Computed values

- LuF3 (Pm-3m, #221), neutral F_i, periodic cell with 32 atoms: r²SCAN calculated largest eigenvalue gap in the neighborhood of the Fermi level 6.034 eV, calculated HOMO-LUMO gap 0.639 eV
- MnCo(100) slab (Pmma, #51), 7.8 Å thick film: LDA DOS within ~0.2 eV of E_F 1.437 states/eV per atom
- Sc2C (P-3m1, #164), Ag_Sc, x_Ag = 25%: r2SCAN+SOC DOS within ~0.4 eV of E_F 0.628 states/eV per atom
- Ti2V4W3(0001) slab (P-3m1, #164), 8.0 Å thick film: r²SCAN (remark: doubtful: a missing or small moment may come from starting with too little spin, or none) E_surf 3.07 J/m2
- Cd2HgS2Se(010) slab (Imm2, #44), 6.3 Å thick film: rev-vdW-DF2 ionisation energy 5.64 eV
- Ti2Sn(001) slab (Cmcm, #63), 4.4 Å thick film: HSE06 DOS within ~0.2 eV of E_F 0.907 states/eV per atom
- TiV2, film, in (10-10) orientation,, ~13 Å thick, outermost V replaced by Nb: GGA-PBEsol E_vac − E_F 3.97 eV
- Rh3Co4(11-20) slab (R-3m, #166), 6.5 Å thick film: r2SCAN+rVV10 total magnetic moment per atom 1.51 μ_B/atom
- stannite Cu2ZnSiTe4 (I-42m), Cr substituting for Zn, 1 in 4: PBE0-1/3 net μ_spin per cell 4 μ_B, maximum spin magnetic moment on a single atom 4.038 μ_B
- K3Ta2FeO9 (P-3m1, #164), neutral V_Ta, 30-site supercell, all Δμ = 0 relative to the elemental phases: HSE06 (remark: doubtful: it includes the strain energy of another functional's geometry) defect formation enthalpy ΔH_f 16.34 eV
- MnPtTe4 (P2/m, #10): WC DOS within ~0.4 eV of E_F 0.516 states/eV per atom, spin polarization P close to the Fermi level -20.52 %, maximum spin magnetic moment on a single atom 2.847 μ_B
- NiO2 (P63mc): HSE06+D3 volume per atom 10.0 A^3/atom
- V2OF4 (C2/c, #15): r²SCAN volume per atom 11.6 A^3/atom
- ordered In0.875Al0.125P0.5As0.5 (Cmm2, #35), neutral V_As (next to 4 In), periodic cell with 32 atoms: r²SCAN mean outward displacement of first-shell atoms from the defect site -0.205 Å, largest displacement magnitude among host-lattice atoms 0.669 Å
- monoclinic As2Se3 (P2_1/c, #14), Sb_Se (site 2 of 3), 1 out of 24: r2SCAN+D3(BJ) substitutional energy 1.20 eV
- naquite (FeSi), (001) slab, 6.6 Å thick film: GGA-PBEsol maximum spin magnetic moment on a single atom 1.568 μ_B